| Formula | Symmetry | Functional | Remark | Heat of formation [eV atom⁻¹] | lab value |
|---|---|---|---|---|---|
| TiTaAl2 | Cmmm, orthorhombic | r2SCAN+rVV10 | doubtful: it includes the strain energy of another functional's geometry | -0.37 | - |
| alpha-Ta2C | P-3m1, trigonal | LAK | doubtful: it includes the strain energy of another functional's geometry | -0.72 | formation enthalpy = -213.4 kJ/mol (hexagonal, 298 K) |
| Sb2S2Se | R-3m, rhombohedral | LDA | - | -0.28 | - |
| Au3In4 | R-3m, rhombohedral | r2SCAN | - | -0.21 | - |